## V<sub>2</sub>TiTa<sub>3</sub>N<sub>6</sub> (P-6, hexagonal)
r2SCAN meta-GGA results
atomic volume: 10.4 Å^3/atom

## Cu<sub>3</sub>YP (P4mm, tetragonal)
r2SCAN meta-GGA results
atomic volume: 15.2 Å^3/atom

## BaIr2B2 (Fddd)
rMS-RPBEl results
atomic volume: 16.1 Å^3/atom

## Pd<sub>2</sub>NiTi (P4/mmm, tetragonal)
HSE06 hybrid DFT results
atomic volume: 13.6 Å^3/atom

## Cd3PI3 (Pm)
DFT-LDA results
atomic volume: 33.2 Å^3/atom

## AlIn<sub>2</sub>Ir<sub>2</sub> (C2/m, monoclinic)
GGA-PBEsol results
atomic volume: 17.5 Å^3/atom

## SrKP (R-3m, rhombohedral)
r2SCAN meta-GGA results
atomic volume: 34.4 Å^3/atom

## ZrTaC (P31m, trigonal)
SevenNet-0 (machine-learned potential) results
atomic volume: 15.3 Å^3/atom

## La2Se3 (Fddd)
r2SCAN meta-GGA results
atomic volume: 35.3 Å^3/atom

## Li<sub>4</sub>Au<sub>4</sub>YCa<sub>3</sub> (Cm, monoclinic)
r2SCAN meta-GGA results
atomic volume: 21.6 Å^3/atom

## NiWTi<sub>2</sub> (Immm, orthorhombic)
HSEsol results
atomic volume: 14.1 Å^3/atom

## YSi<sub>2</sub>TaO<sub>8</sub> (I-4m2, tetragonal)
GGA-PBEsol results
atomic volume: 11.0 Å^3/atom